First-principles data

Formula	Case	Theory	Remark	²⁷Al CQ [MHz]	Quadrupole asymmetry parameter
aluminum nitride	Li_Al defect, charge 0, spin 1, about Cs symmetry, nucleus: Al with 4 N at 1.87 to 1.89 Å, 1.89 Å from the atom with the most spin, mean of 2 alike	DFT-HSE06	the sign means little, as η is near 1	-3.75	0.96